formula	space group	system	functional	remark	result
Hf₃Mn₂Pd	P4/mmm	-	PBEsol+DMFT	-	max. long-lived d moment (PM state) 0.261 Bohr magnetons; largest equal-time local magnetic moment of any d shell 1.793 Bohr magnetons; quasiparticle mass enhancement factor m*/m_b 1.260
ZnNi3	I4/mmm	on the lattice of NbNi3	PBEsol+DMFT	-	max. long-lived d moment (PM state) 0.272 Bohr magnetons; largest equal-time local magnetic moment of any d shell 1.001 Bohr magnetons; quasiparticle mass enhancement factor m*/m_b 2.172
Cr3Co	Pm-3n	+1.6% uniaxial strain along [001]	PBEsol+DMFT	-	max. long-lived d moment (PM state) 0.367 Bohr magnetons; largest equal-time local magnetic moment of any d shell 2.012 Bohr magnetons; quasiparticle mass enhancement factor m*/m_b 1.482
CaCo₂GaY	Imm2	-	PBEsol+DMFT	-	max. long-lived d moment (PM state) 0.303 Bohr magnetons; largest equal-time local magnetic moment of any d shell 1.435 Bohr magnetons; quasiparticle mass enhancement factor m*/m_b 1.436
CsCoS2	Immm	-0.75% biaxial strain in the (100) plane	PBEsol+DMFT	-	max. long-lived d moment (PM state) 0.656 Bohr magnetons; largest equal-time local magnetic moment of any d shell 1.662 Bohr magnetons; quasiparticle mass enhancement factor m*/m_b 1.631
Mn6SiGeC2	I-42m	+1% biaxial strain in the (001) plane	PBEsol+DMFT	-	max. long-lived d moment (PM state) 2.094 Bohr magnetons; largest equal-time local magnetic moment of any d shell 2.740 Bohr magnetons; quasiparticle mass enhancement factor m*/m_b 4.015
Pt₂S₁₀Sn₂V	P-3m1	on the lattice of VSn2Pt2Se10	PBEsol+DMFT	-	max. long-lived d moment (PM state) 1.998 Bohr magnetons; largest equal-time local magnetic moment of any d shell 2.511 Bohr magnetons; quasiparticle mass enhancement factor m*/m_b 2.704
CoCuIrTi	Pmmm	-	PBEsol+DMFT	-	max. long-lived d moment (PM state) 0.498 Bohr magnetons; largest equal-time local magnetic moment of any d shell 1.589 Bohr magnetons; quasiparticle mass enhancement factor m*/m_b 1.561
Mo2O3	R-3c	+2% uniaxial strain along [11-20], other dimensions held	PBEsol+DMFT	-	max. long-lived d moment (PM state) 0.047 Bohr magnetons; largest equal-time local magnetic moment of any d shell 1.633 Bohr magnetons; quasiparticle mass enhancement factor m*/m_b 1.150
Co₂FeGa₂Ir₂Zn	P-4m2	-	PBEsol+DMFT	-	max. long-lived d moment (PM state) 2.712 Bohr magnetons; largest equal-time local magnetic moment of any d shell 2.891 Bohr magnetons
I₇Nb₃Te	P3m1	-	PBEsol+DMFT	-	max. long-lived d moment (PM state) 0.081 Bohr magnetons; largest equal-time local magnetic moment of any d shell 1.686 Bohr magnetons
AgFe₄MnSe₈	F-43m	-	PBEsol+DMFT	not the ground state	max. long-lived d moment (PM state) 4.181 Bohr magnetons; largest equal-time local magnetic moment of any d shell 4.265 Bohr magnetons
GePdSm	Cmcm	-	PBEsol+DMFT	-	max. long-lived d moment (PM state) 0.016 Bohr magnetons; largest equal-time local magnetic moment of any d shell 0.774 Bohr magnetons; quasiparticle mass enhancement factor m*/m_b 1.011
MnPt2	Pnma	-	PBEsol+DMFT	-	max. long-lived d moment (PM state) 3.811 Bohr magnetons; largest equal-time local magnetic moment of any d shell 3.935 Bohr magnetons
AgAl₃NiPtZr₃	P-62c	-	PBEsol+DMFT	-	max. long-lived d moment (PM state) 0.022 Bohr magnetons; largest equal-time local magnetic moment of any d shell 1.009 Bohr magnetons; quasiparticle mass enhancement factor m*/m_b 1.015
VMoB2	Pm	-	PBEsol+DMFT	-	max. long-lived d moment (PM state) 0.150 Bohr magnetons; largest equal-time local magnetic moment of any d shell 1.764 Bohr magnetons; quasiparticle mass enhancement factor m*/m_b 1.153
Ni₅Si	P-62m	-	PBEsol+DMFT	-	max. long-lived d moment (PM state) 0.156 Bohr magnetons; largest equal-time local magnetic moment of any d shell 1.015 Bohr magnetons; quasiparticle mass enhancement factor m*/m_b 1.669
CrMoN₄Ru₂	P-3m1	-	PBEsol+DMFT	-	max. long-lived d moment (PM state) 0.583 Bohr magnetons; largest equal-time local magnetic moment of any d shell 2.030 Bohr magnetons; quasiparticle mass enhancement factor m*/m_b 1.357
CsCl-type CoFe	-	+4.5% biaxial strain in the (110) plane	PBEsol+DMFT	-	max. long-lived d moment (PM state) 2.414 Bohr magnetons; largest equal-time local magnetic moment of any d shell 2.682 Bohr magnetons
Ti8CoZn3	P4/mmm	+3% shear strain between [110] and [001]	PBEsol+DMFT	-	max. long-lived d moment (PM state) 0.310 Bohr magnetons; largest equal-time local magnetic moment of any d shell 1.699 Bohr magnetons; quasiparticle mass enhancement factor m*/m_b 1.237
Ti2VSnSe8	P3m1	-	PBEsol+DMFT	-	max. long-lived d moment (PM state) 1.080 Bohr magnetons; largest equal-time local magnetic moment of any d shell 2.051 Bohr magnetons; quasiparticle mass enhancement factor m*/m_b 1.874
BaFeO₆Pt	P-31c	-	PBEsol+DMFT	-	max. long-lived d moment (PM state) 2.627 Bohr magnetons; largest equal-time local magnetic moment of any d shell 2.958 Bohr magnetons
N₄Rb₂TiW	I-4	-	PBEsol+DMFT	-	max. long-lived d moment (PM state) 0.000 Bohr magnetons; largest equal-time local magnetic moment of any d shell 1.333 Bohr magnetons
AgPdTi₂	Fm-3m	-	PBEsol+DMFT	-	max. long-lived d moment (PM state) 0.557 Bohr magnetons; largest equal-time local magnetic moment of any d shell 1.750 Bohr magnetons; quasiparticle mass enhancement factor m*/m_b 1.473